Calculated properties

Formula & Case & Theory & Remark & E_ads of the molecule (negative = bound) [eV] \\
\hline
α-cristobalite SiO2(101) surface with a single-silanol density of 4.9 nm⁻² & HfCl4 adsorbed, slab cell with a surface area of 1.63 nm² & optB88-vdW//r2SCAN+rVV10 & not checked against measurements & -1.13 \\